Simulation summary

Within PBE, the Pt(Ni) defect (site 2 of 4) in MnFe2Ni9 [P2/m, #10] (1/18 substitution) is found to have a density of states within about 0.4 eV of the Fermi level of 0.808 states/eV per atom, a spin polarisation near the Fermi level of -38.84 %, a net spin moment of the cell of 29.43 μB and a largest spin moment on one atom of 3.296 μB.